Hf2N5Si3 (I4/mmm) | DFT-PBEsol | heat of formation: -0.76 eV/atom
AlIn3O (Pm-3m) | hybrid DFT (HSE06) (remark: doubtful: it includes the strain energy of another functional's geometry) | heat of formation: -0.04 eV/atom
double perovskite La2O6PtZn | DFT-PBEsol | heat of formation: -2.30 eV/atom
AgIn2Sc (Pm-3m) | DFT-PBEsol | heat of formation: -0.25 eV/atom
Pb4GeS5 (I4) | mBEEF (remark: doubtful: it includes the strain energy of another functional's geometry) | heat of formation: -0.45 eV/atom
PdPt3Si4 (Cc) | DFT-PBEsol | heat of formation: -0.72 eV/atom
AlCo2SbTa2 (I-42d) | hybrid DFT (HSE06) | heat of formation: -0.29 eV/atom
Cs2N3Cl (P4/mbm) | SevenNet-0 (machine-learned potential) | heat of formation: -0.81 eV/atom
Ge3Sn4 (P-3m1) | DFT (r2SCAN) | heat of formation: 0.26 eV/atom
MgMn2Pt9 (P4/mmm) | DFT (r2SCAN) | heat of formation: -0.57 eV/atom
Ta2Au (I4/mmm) | PET-OMat-S (machine-learned potential) | heat of formation: -0.08 eV/atom
HgIr2Mo (P4/mmm) | hybrid DFT (HSE06) | heat of formation: -0.05 eV/atom
Au3GaTe4 (I-42m) | vdW-DF-cx (remark: doubtful: it includes the strain energy of another functional's geometry) | heat of formation: 0.12 eV/atom
ScFeGe (I4/mmm), spins ferromagnetic | DFT-PBEsol | heat of formation: -0.64 eV/atom
ClGa2IS2 (Pmm2) | SCAN+rVV10 (remark: doubtful: it includes the strain energy of another functional's geometry) | heat of formation: -0.77 eV/atom
AlIn3N5Sc (R3m) | r²SCAN+D3(BJ)-ATM | heat of formation: -0.70 eV/atom
CW (I4_1/amd) | RPA@r²SCAN | heat of formation: 0.37 eV/atom [observed: CW (P-6m2): formation enthalpy = -8.9 kcal/mol (298 K)]
AsCaGa2O7P (R3) | TM (remark: doubtful: it includes the strain energy of another functional's geometry) | heat of formation: -1.96 eV/atom
CNSc2Y6 (P4/mmm) | DFT (r2SCAN) | heat of formation: -0.40 eV/atom
Cu4Se5Si2Te (Cm) | DFT-PBEsol | heat of formation: -0.23 eV/atom
AgCo4Ir (P4/mmm) | DFT (r2SCAN) | heat of formation: 0.17 eV/atom
BiSbSe5Sn2 (Cmc2_1) | DFT (r2SCAN) | heat of formation: -0.29 eV/atom
AgBaCl6 (R-3m) | DFT (r2SCAN) | heat of formation: -1.19 eV/atom
InSSbTe2 (Cm) | SCAN (remark: doubtful: it includes the strain energy of another functional's geometry) | heat of formation: -0.01 eV/atom
I6K2Ru (Fm-3m) | DFT (r2SCAN) | heat of formation: -0.94 eV/atom
Al5NbRh (P4/mmm) | DFT (r2SCAN) | heat of formation: -0.55 eV/atom
Al4Ru2TaTi (P4mm) | hybrid DFT (HSE06) (remark: doubtful: it includes the strain energy of another functional's geometry) | heat of formation: -0.46 eV/atom
HfTiSe2Te2 (P-3m1) | rev-vdW-DF2 | heat of formation: -0.94 eV/atom
LaMoO4 (I4_1/a) | DFT (r2SCAN) | heat of formation: -2.93 eV/atom
AgAl3Ti2 (P6_3/mmc) | SCAN (remark: doubtful: it includes the strain energy of another functional's geometry) | heat of formation: -0.39 eV/atom
Ga4Ta3 (Immm) | PET-OMat-S (machine-learned potential) | heat of formation: -0.05 eV/atom
GeSSe (Ima2) | optB88-vdW | heat of formation: -0.29 eV/atom